Relaxed structures from a DFT study of the gas-phase silylation TaH3Cp2 + Si2H6 → TaH2(SiH3)Cp2 + SiH4

They can include metastable forms and fragments. Learned potentials proposed many of the starting structures.

A free molecule (10 C, 15 H, 1 Si and 1 Ta atoms, singlet), relaxed in ωB97X-D3(BJ):
27
pbc="F F F"
Ta 0.322 -0.129 -0.031
C -0.157 -1.378 -2.005
H 0.325 -1.119 -2.945
C -1.39 -0.834 -1.524
H -2.055 -0.167 -2.068
C -1.645 -1.418 -0.254
H -2.514 -1.221 0.373
C -0.586 -2.331 0.038
H -0.495 -2.943 0.934
C 0.319 -2.317 -1.052
H 1.228 -2.908 -1.139
C 1.668 0.332 1.92
H 2.669 -0.077 2.033
C 1.337 1.566 1.303
H 2.039 2.266 0.854
C -0.081 1.743 1.379
H -0.636 2.632 1.088
C -0.619 0.59 2.013
H -1.671 0.42 2.232
C 0.463 -0.283 2.343
H 0.381 -1.245 2.846
H 1.342 0.703 -1.234
H 1.945 -0.764 -0.2
Si -0.404 1.86 -1.472
H 0.401 3.102 -1.251
H -1.824 2.321 -1.24
H -0.363 1.598 -2.944

A free molecule (10 C, 15 H, 1 Si and 1 Ta atoms, singlet), relaxed in ωB97X-D3(BJ):
27
pbc="F F F"
Ta -0.027 0.005 -0.026
C -1.723 0.01 1.647
H -2.036 -0.921 2.119
C -0.697 0.87 2.108
H -0.088 0.727 2.998
C -0.599 1.963 1.196
H 0.075 2.81 1.287
C -1.605 1.794 0.196
H -1.813 2.482 -0.621
C -2.286 0.584 0.467
H -3.104 0.167 -0.119
C 0.065 -1.153 -2.121
H -0.052 -0.634 -3.07
C -0.969 -1.738 -1.353
H -2.03 -1.733 -1.6
C -0.381 -2.345 -0.201
H -0.913 -2.883 0.582
C 1.019 -2.141 -0.264
H 1.755 -2.499 0.453
C 1.298 -1.378 -1.436
H 2.285 -1.081 -1.784
H 1.242 -0.214 1.169
H 0.119 1.131 -1.351
Si 2.197 1.318 -0.084
H 3.398 0.424 -0.178
H 2.44 2.114 1.165
H 2.43 2.32 -1.178
